Hf<sub>3</sub>Fe<sub>4</sub>Sn (R-3m, No. 166) was studied in rVV10 (remark: doubtful: the gap is so narrow that the bands may be inverted), where its reciprocal of the direction-averaged inverse hole effective mass equals 0.243 m_e. Within TASK, C<sub>14</sub>H<sub>12</sub>N<sub>2</sub>O<sub>4</sub> (P-1, No. 2) (remark: doubtful) is found to have a reciprocal of the direction-averaged inverse hole effective mass of 6.732 m_e. Within mBJ, Ba<sub>2</sub>ZnSeO<sub>6</sub> (R-3m, No. 166) (remark: doubtful) is found to have a reciprocal of the direction-averaged inverse hole effective mass of 2.529 m_e. Sn<sub>6</sub>H<sub>16</sub>O<sub>4</sub>P<sub>2</sub> (P-1, No. 2) was studied in r2SCAN+D3(BJ), where its reciprocal of the direction-averaged inverse hole effective mass equals 1.391 m_e. rubidium calcium chloride (P4/mbm) (in the RbSrCl₃ lattice) was studied in BEEF-vdW (remark: doubtful), where its reciprocal of the direction-averaged inverse hole effective mass equals 2.296 m_e. Ba<sub>3</sub>GeS<sub>4</sub> (P4/mmm, No. 123) was studied in r²SCAN, where its reciprocal of the direction-averaged inverse hole effective mass equals 0.385 m_e. Pb<sub>3</sub>HfTi<sub>2</sub>O<sub>9</sub> (Pm, No. 6) was studied in GGA-PBEsol (remark: doubtful), where its reciprocal of the direction-averaged inverse hole effective mass equals 0.505 m_e. Within BEEF-vdW, CO<sub>2</sub> (carbon dioxide) (Pbcn, No. 60) (remark: doubtful) is found to have a reciprocal of the direction-averaged inverse hole effective mass of 3.713 m_e.